Calculated properties

F6Fr2Np (P-3m1); r²SCAN; shortest Np–F bond length: 2.17 Å; shortest Fr–F bond length: 3.14 Å
CsFeCl3·2H2O (Pcca); r²SCAN+U; Weiss constant θ: -5.0 K
AgAlZn (P3m1); r²SCAN; average Bader volume of Ag: 18.3 Å³; average Bader volume of Zn: 14.6 Å³; average Bader volume of Al: 14.5 Å³
CCaF (C2/m); r²SCAN; valence-band separation Ev1 − Ev2: 0.31 eV
Ba3MoO9Sc2 (P-3m1); r²SCAN; average Bader volume of Ba: 21.8 Å³; average Bader volume of Sc: 8.3 Å³; average Bader volume of Mo: 8.3 Å³; average Bader volume of O: 13.2 Å³
Mg5STe4 (P3m1); r²SCAN+rVV10; ratio of bulk to shear moduli (K/G): 3.05; longitudinal speed of sound: 4.07 km/s; shear-wave speed cs: 1.94 km/s; average elastic wave velocity vm: 2.18 km/s; Debye temperature θD: 207 K; lower limit of lattice thermal conductivity: 0.45 W/(m·K)
CaPdAl11 (C2/m); r²SCAN; DOS at the Fermi level: 0.36 per eV per atom
BaCdIO6 (P312); r²SCAN; net magnetization: 0.11 μB per atom
ClI2Ti (Cmcm); r²SCAN+U+rVV10 shifted to the HSE06 gap; index of refraction for a-polarized light (589 nm): 2.46; refractive index at 589 nm for light polarized along b: 2.23; c-axis refractive index at 589 nm: 2.57
Br2Cl2In2Sn (C2/m); r²SCAN+rVV10; shortest Sn–Cl bond length: 2.83 Å; shortest Sn–Br bond length: 2.95 Å; shortest In–Br bond length: 3.08 Å
Mg2PdZn (Cmcm); r²SCAN; (ρλ)_max (worst transport axis): 13.3 ×10⁻¹⁶ Ω m²
Au11BaZn (C2/m); r²SCAN; mean Bader charge on barium atoms: 1.41 e; mean Bader charge on gold atoms: -0.19 e; mean Bader charge on zinc atoms: 0.65 e